Compound & Symmetry & System & Method & Mean atomic volume [Å^3/atom] \\
\hline
Si$_{11}$GeN$_{16}$ & P1, No. 1 & - & GFN1-xTB (tight binding) & 11.5 \\
Mg3P & Pm-3m & - & DFT (LDA) & 18.0 \\
TaWMo & Fmm2, No. 42 & +1.5% uniaxial strain along [100] & EAM (force field) & 16.5 \\
TiMoN$_{2}$ & P$\bar{6}$m2, No. 187 & - & PET-MAD-S 1.6 (machine-learned potential) & 9.8 \\